Computed values

crystal, symmetry, system, functional, remark, result
bare Ru(0001) surface, -, "reaction Hf(NMe2)4 → C8H23HfN4* + H* (by C-H scission; Hf(NMe2)4 = tetrakis(dimethylamido)hafnium) at a full inhibitor layer of 2,2,6,6-tetramethyl-3,5-heptanedione (enol) (bound by Hthd → C11H19O2* + ½ H2; 1.9 per nm²), 1.57 nm² cell", optB88-vdW//r²SCAN+rVV10, not checked against measurements, "transition-state energy (relative to the separated reactants) 0.76 eV; activation barrier (from the adsorbed state) 1.63 eV; shift of the transition-state energy by the inhibitor (inhibited less uninhibited surface, each at its best site) 3.49 eV"
gaseous RuH2(CO)3⁺, -, "doublet, rearranged, cation of: tricarbonyldihydridoruthenium", ωB97X-D3(BJ), -, Hirshfeld charge on the Ru atom 0.42 e; Hirshfeld charge on each H atom 0.07 e; Hirshfeld spin population on the Ru atom 0.97; Hirshfeld spin population on each H atom 0.01
AlH3(ads) → AlH2(ads) + H(ads) on Al-terminated γ-TiAl(110), -, -, rev-vdW-DF2, this method missed its lab check, activation barrier from the adsorbed reactant 0.01 eV; energy of the transition state relative to the gas-phase reactant -2.01 eV
"amorphous multicomponent oxide with In, Ga and Zn cations in a mole ratio of 4:1:1", -, "In atom (bonded to 6 O; to 5 O without the defect; 3.91 Å from the defect) at interstitial H (charge -1; as H on metal; nearest metals In at 1.8 Å, In at 2.0 Å, In at 2.4 Å, In at 3.2 Å and In at 3.6 Å)", r²SCAN, "such values missed their lab check, which had only other elements; a learned potential made the glass; the structure isn't a minimum in HSE06; usually not the lowest form at this charge; includes a lasting rearrangement of the glass", quadrupole coupling C_Q of ¹¹⁵In -206 MHz; field-gradient asymmetry η 0.46
lone O adatom on the bare (001) facet of tetragonal W2N (isotypic with β-Mo2N), -, -, r²SCAN+rVV10, "not checked against measurements; the slab's magnetism may be an artefact; the surface is metastable, as it has a lower form", adsorption energy from the free atom (negative if bound) -6.697 eV
PbBr2 in solid form, -, "chain structure, space group Pnma, 4 formula units per primitive cell", r²SCAN-D4//rev-vdW-DF2, the same calculation in rev-vdW-DF2 missed its lab check on differences between like compounds; melting and decomposition are ignored; the crystal's vibrations may need more k-points, log10 of the vapor pressure in Pa (25 °C) -15.3; log10 of the vapor pressure in Pa (425 °C) 1.5; log10 of the vapor pressure in Pa (475 °C) 2.4; log10 of the vapor pressure in Pa (525 °C) 3.1; sublimation temperature at a vapor pressure of 1 Torr 733 K
SbO(OH)⁻(g) → Sb(OH)⁻(g) + O(g), -, -, ωB97M-V//ωB97X-D3(BJ), not checked against measurements, dissociation energy at 0 K 4.96 eV
fluorine substituting for oxygen in amorphous InGaZnO4 with a low density of 4.75 g/cm³, -, "at an O site originally bonded to Ga at 1.80 Å, Zn at 1.91 Å, Zn at 2.10 Å", HSE06, a learned potential made the glass; not checked against measurements; one site in one model, "reaction energy of filling the O vacancy (negative if favourable) (from ½F2, charge 0 when empty and +1 when filled, Fermi level at the conduction band minimum) -3.84 eV; reaction energy of filling the O vacancy (negative if favourable) (from ½F2, charge +2 when empty and +1 when filled, Fermi level at the conduction band minimum) -5.90 eV"
TiSi2, Fddd, "Br_i, Br takes a site of Si and pushes that atom out, under 1 bar each of HBr and H2, if no compound forms", r²SCAN+rVV10 on rescaled r²SCAN geometries, not checked against measurements, log10 of the solubility in Br atoms per host atom (100 °C) -64.1; log10 of the solubility in Br atoms per host atom (400 °C) -37.9; log10 of the solubility in Br atoms per host atom (800 °C) -25.7
Si dangling bond (backed by two Ge and one Si) with added S near the interface of HfO2/SiO2 on Si0.75Ge0.25(001) strained to Si, -, "0.6 Å into the Si0.75Ge0.25 from interface 4, the lower (001) face of Si0.75Ge0.25 against SiO2", HSE06, one site in one model; the passivant also bonds to other atoms, "net spin moment (charge state -1) 0.00 μB; length of the S atom's shortest bond, to Si (charge state -1) 2.11 Å; intrinsic atomic orbital (IAO) charge of the S atom (charge state -1) -0.41 e"
SiH(CH3)2 on the (111) surface of iridium, -, -, rev-vdW-DF2, "some starts fell apart, so it may be short-lived", net Bader charge on the adsorbate 0.47 e; work function change on adsorption (one adsorbate per 1.03 nm²) -0.39 eV; highest harmonic wavenumber of the adsorbate 3001 cm-1
"Si(100)-(2×1), with one H on each dimer atom", -, "reaction Si-H* + MoOCl4 → Si-MoOCl3* + HCl (ligand exchange on a hydrogen-ended surface), 1.18 nm² cell", HSE06-D3(BJ)//r²SCAN+rVV10, not checked against measurements; a higher saddle may lie on the way; its electronic state is in doubt; the path was followed in a higher electronic state, transition-state energy (relative to the separated reactants) 0.01 eV; reverse barrier (from the adsorbed products) 0.55 eV